Calculated properties

LiMnO4 (space group Cmcm, orthorhombic) / DFT (PBE) / magnetic moment: 0.0 μ_B/atom